Simulation summary

1. LiBe2MnN4 in Pmn21: PBE magnetization M 0.00 μB per atom
2. CaLaReO6 in Aea2: r2SCAN magnetization M 0.00 μB per atom
3. YCuSe2 in P3m1: r2SCAN magnetization M 0.00 μB per atom
4. RbBa4Sb3O in I4/mcm: r²SCAN+rVV10 magnetization M 0.00 μB per atom
5. LiFeCr4O8 in F-43m: r²SCAN+U (remark: the magnetic order is undecided) magnetization M 0.07 μB per atom [measured: Li0.5Fe0.5Cr2O4 (alloy, spinel, F-43m): saturation moment per atom = 0.0143 μB (0 K)]
6. ScTaC2 in I41/amd: PBE magnetization M 0.00 μB per atom
7. LiFe2Cl5 in I41/amd: r²SCAN+U magnetization M 0.00 μB per atom
8. TlCu2GaSe4 in I-4: r2SCAN magnetization M 0.00 μB per atom